First-principles data

BaSrSnS4 [Ama2] by r2SCAN+SOC → conduction-band effective mass 0.52 m_e
zinc-blende BeTe, [110] axis strained uniaxially by -2.25% by PBEsol+D3(BJ)+SOC → strain energy 3.892 meV atom⁻¹, uniaxial tensile stress (negative in compression) -2.622 GPa